Calculated properties

Q: What does ωB97X-D3(BJ) give for the transition state of the gas-phase ligand exchange SiH2ICH2CH3 + Zn(C2H5)2 → SiH2(CH2CH3)2 + Zn(C2H5)I (singlet path)?
A: The r(Si–I) for the bond being broken is 2.64 Å, the Mayer bond order (MBO) of the Si–I bond being broken is 0.73, the r(Zn–C) for the bond being broken is 2.09 Å, the Mayer bond order (MBO) of the Zn–C bond being broken is 0.58, the r(Si–C) for the bond being formed is 2.37 Å and the Mayer bond order of the forming Si-C bond is 0.47.